First-principles data

Within r2SCAN+rVV10, a rearranged form of amorphous Ta2O5 with OH, after adsorbing 3.1 HCl per nm² (1.27 nm² cell) (remark: one patch of a glass that a learned potential made; the starting surface has a lower form) is found to have a ⟨q_Bader⟩ before modification, surface O sites taking up 1 added H of -1.19 e, an average Bader charge on surface O atoms with 1 added H, after surface modification of -1.25 e, a starting mean length of the surviving O–Ta back bonds at surface O to which 1 added H will be bonded of 1.948 Å and a mean interatomic distance along intact O–Ta back bonds in the modified surface, for surface O binding 1 added H of 2.103 Å.

O/Ag(111) with 6.9 O atoms nm⁻² adsorbed on the originally clean surface (surface unit cell of 0.86 nm²) was studied in r2SCAN+rVV10 (remark: a rebuilt layer, which a real surface needn't reach), where its ⟨q_Bader⟩ before modification, surface Ag sites taking up 2 added O equals -0.02 e, its average Bader charge on surface Ag atoms with 2 added O, after surface modification equals 0.44 e, its initial mean bond distance to back-bonded Ag neighbours, intact bonds, for surface Ag that takes up 2 added O equals 2.881 Å and its mean bond distance from surface Ag carrying 2 added O to its back-bonded Ag neighbors, intact bonds, after modification equals 3.048 Å.

Within r2SCAN+rVV10, a reconstructed hydroxylated tetragonal SrTiO3(001), SrO-terminated, with OH bridging two Sr and lattice OH, after replacing 6.6 OH per nm² by F (surface unit cell of 1.21 nm²) is found to have a ⟨q_Bader⟩ before modification, surface Ti sites taking up 1 added F of 2.33 e, an average Bader charge on surface Ti atoms with 1 added F, after surface modification of 2.32 e, a starting mean length of the surviving Ti–O back bonds at surface Ti to which 1 added F will be bonded of 1.930 Å and a mean interatomic distance along intact Ti–O back bonds in the modified surface, for surface Ti binding 1 added F of 1.928 Å.

the 4H-SiC(000-1) surface with every top C atom bearing one H, once 2.0 O/nm² have been adsorbed (surface unit cell of 0.98 nm²) was studied in r2SCAN+rVV10 (remark: a rebuilt layer, which a real surface needn't reach; on the hexagonally stacked one of this polytype's two terraces), where its mean Bader charge on the unmodified surface, lifted C bonded to 1 added O equals -2.19 e and its mean Bader charge on the modified surface, lifted C bonded to 1 added O equals 0.57 e.

Within r2SCAN+rVV10, S/NiSi(010) (coverage 3.5 atoms nm⁻², clean starting surface, Pnma cell with b shortest) (surface unit cell of 1.13 nm²) (remark: a rebuilt layer, which a real surface needn't reach; the starting surface has a lower form) is found to have a ⟨q_Bader⟩ before modification, surface Si sites taking up 1 added S of 0.29 e, an average Bader charge on surface Si atoms with 1 added S, after surface modification of 0.88 e, an avg. length of intact Si–Ni/Si–Si back bonds, before modification, surface Si binding 1 added S of 2.365 Å and a mean interatomic distance along the retained back-bonds between surface Si bound to 1 newly introduced S and its Ni and Si neighbours, following modification of 2.343 Å.

initially clean anatase TiO2(001) after adsorption of 5.5 HF/nm² (surface unit cell of 1.28 nm²) was studied in r2SCAN+rVV10 (remark: a rebuilt layer, which a real surface needn't reach; the starting surface has a lower form), where its ⟨q_Bader⟩ before modification, surface O sites taking up 2 added H equals -1.10 e, its average Bader charge on surface O atoms with 2 added H, after surface modification equals -1.22 e, its starting mean length of the surviving O–Ti back bonds at surface O to which 2 added H will be bonded equals 1.968 Å and its mean interatomic distance along intact O–Ti back bonds in the modified surface, for surface O binding 2 added H equals 2.124 Å.

Within r2SCAN+rVV10, GaN(10-10) with NH2 singly capping each uppermost Ga and H singly capping each uppermost N, 1.0 NH2 per nm² of which are substituted by F (surface unit cell of 0.99 nm²) is found to have a ⟨q_Bader⟩ before modification, surface Ga sites taking up 1 added F of 1.69 e, an average Bader charge on surface Ga atoms with 1 added F, after surface modification of 1.78 e, a starting mean length of the surviving Ga–N back bonds at surface Ga to which 1 added F will be bonded of 1.955 Å and a mean interatomic distance along intact Ga–N back bonds in the modified surface, for surface Ga binding 1 added F of 1.925 Å.

germanium (100) surface, initially bare with p(2×2) buckled dimers, with 9.4 × 10¹⁴ I atoms/cm² adsorbed (surface unit cell of 1.28 nm²) was studied in r2SCAN+rVV10 (remark: a rebuilt layer, which a real surface needn't reach), where its ⟨q_Bader⟩ before modification, surface Ge sites taking up 1 added I equals -0.03 e, its average Bader charge on surface Ge atoms with 1 added I, after surface modification equals 0.25 e, its initial mean bond distance to back-bonded Ge neighbours, intact bonds, for surface Ge that takes up 1 added I equals 2.481 Å and its mean bond distance from surface Ge carrying 1 added I to its back-bonded Ge neighbors, intact bonds, after modification equals 2.505 Å.

Within r2SCAN+rVV10, the initially bare monoclinic ZrO2 (-111) surface after exchanging 6.8 O nm⁻² for 2 Br apiece (surface unit cell of 1.33 nm²) (remark: a rebuilt layer, which a real surface needn't reach) is found to have a ⟨q_Bader⟩ before modification, surface Zr sites taking up 2 added Br of 2.65 e, an average Bader charge on surface Zr atoms with 2 added Br, after surface modification of 2.55 e, a starting mean length of the surviving Zr–O back bonds at surface Zr to which 2 added Br will be bonded of 2.179 Å and a mean interatomic distance along intact Zr–O back bonds in the modified surface, for surface Zr binding 2 added Br of 2.126 Å.

S/Ir(100) with 3.4 S atoms nm⁻² adsorbed on the originally clean surface (surface unit cell of 1.18 nm²) was studied in r2SCAN+rVV10, where its ⟨q_Bader⟩ before modification, surface Ir sites taking up 1 added S equals -0.06 e, its average Bader charge on surface Ir atoms with 1 added S, after surface modification equals 0.04 e, its initial mean bond distance to back-bonded Ir neighbours, intact bonds, for surface Ir that takes up 1 added S equals 2.673 Å and its mean bond distance from surface Ir carrying 1 added S to its back-bonded Ir neighbors, intact bonds, after modification equals 2.689 Å.

AlN(0001), with NH2 on three in four of the top Al atoms and NH3 on the rest, after adsorbing 8.0 HCl per nm² (1.00 nm² cell) was studied in r2SCAN+rVV10 (remark: the polar slab has an unscreened field), where its mean Bader charge on the unmodified surface, lifted N bonded to 2 added H equals -1.52 e and its mean Bader charge on the modified surface, lifted N bonded to 2 added H equals -1.14 e.